Within r²SCAN+U, double perovskite Ba$_2$MgWO$_6$ (space group No. 225) (temperature: 300) is found to have a lattice thermal conductivity along the most conductive direction at 300 K (BTE, r2SCAN+U) of 7.50 W m⁻¹ K⁻¹, a smallest principal value of the lattice thermal conductivity tensor at 300 K from the Boltzmann transport equation with r²SCAN+U of 7.50 W m⁻¹ K⁻¹, a ratio of maximum to minimum directional lattice thermal conductivity at 300 K from the Boltzmann transport equation with r2SCAN+U of 1.00, a directionally averaged isotopically pure lattice thermal conductivity κ$_{lat}$ at 300 K from the Boltzmann transport equation with r²SCAN+U of 7.57 W m⁻¹ K⁻¹, a r2SCAN+U BTE mode-averaged phonon linewidth normalized by frequency at 300 K of 1.6 % and a wave-like tunneling fraction of the lattice thermal conductivity at 300 K from the Boltzmann transport equation with r2SCAN+U of 4 %. Within r²SCAN+U, delafossite AgCoO2 (space group R-3m) (temperature: 300) is found to have a lattice thermal conductivity along the most conductive direction at 300 K (BTE, r2SCAN+U) of 97.67 W m⁻¹ K⁻¹, a smallest eigenvalue of the κ$_{lat}$ tensor (r2SCAN+U, T = 300 K) of 41.82 W m⁻¹ K⁻¹, a r2SCAN+U anisotropy ratio (max/min) of the lattice thermal conductivity at 300 K of 2.3, a directionally averaged isotopically pure lattice thermal conductivity κ$_{lat}$ at 300 K from the Boltzmann transport equation with r²SCAN+U of 80.20 W m⁻¹ K⁻¹, a r2SCAN+U average phonon linewidth-to-frequency ratio at 300 K of 0.4 % and a wave-like tunneling fraction of the lattice thermal conductivity at 300 K from the Boltzmann transport equation with r2SCAN+U of 0.0 %. O3-NaCoO$_2$ (temperature: 300) was studied in r²SCAN+U, where its lattice thermal conductivity along the most conductive direction at 300 K (BTE, r2SCAN+U) equals 52.98 W m⁻¹ K⁻¹, its smallest eigenvalue of the κ$_{lat}$ tensor (r2SCAN+U, T = 300 K) equals 16.09 W m⁻¹ K⁻¹, its r2SCAN+U anisotropy ratio (max/min) of the lattice thermal conductivity at 300 K equals 3.3, its directionally averaged isotopically pure lattice thermal conductivity κ$_{lat}$ at 300 K from the Boltzmann transport equation with r²SCAN+U equals 40.71 W m⁻¹ K⁻¹, its r2SCAN+U average phonon linewidth-to-frequency ratio at 300 K equals 0.8 % and its wave-like tunneling fraction of the lattice thermal conductivity at 300 K from the Boltzmann transport equation with r2SCAN+U equals 0.0 %.